Crystal & Symmetry & Functional & Field gradient Vzz at Ga [10²¹ V/m²] & Asymmetry η of the gradient at Ga & Quadrupole resonance frequency of ⁶⁹Ga [MHz] & Quadrupole coupling of ⁶⁹Ga [MHz] \\
\hline
Ga(NH₃)H₃ & Pmn2₁ & r2SCAN meta-GGA & 15.39 & 0.28 & 32.24 & 63.65 \\